Simulation summary

r²SCAN gives the (101̄2) surface of La₃TeS₂ [P3̄m1] a surface formation energy of 0.54 J/m^2.
RPBE gives the (100) surface of Mn₁₁Ge₈ [Pnma] (remark: on (100), next to Mn) a dissociative adsorption barrier of gas-phase N₂ (RPBE) of 1.69 eV and a RPBE transition-state energy for N₂ dissociation of 1.693 eV.
r2SCAN+U predicts that MnPb₂TeO₆ [Fm3̄m] has a computed bandgap of 1.64 eV.
r2SCAN+U+rVV10 predicts that the (001) surface of MoMnSeO₆ [P2₁2₁2] has a surface formation energy of 0.26 J/m^2.
r²SCAN gives Ta6Mo5Ni [Immm] a magnetic moment per atom of 0.00 μB per atom.
r²SCAN gives the (102) surface of RuAl₁₅Y₁₆O₄₈ [P1̄] a surface formation energy of 1.67 J/m^2.
r²SCAN predicts that the (103) surface of TcVHf [Imma] has a surface formation energy of 2.89 J/m^2.
r²SCAN predicts that Bi₅Pt₂ [C2/c] has a formation enthalpy of -0.18 eV/atom.